Within ωB97X-D3(BJ), gaseous S(NEtMe)2 (name: bis(ethylmethylamido)sulfur) is found to have a Hirshfeld partial charge on sulfur of 0.07 e and a Hirshfeld charge on each ethylmethylamido ligand of -0.03 e.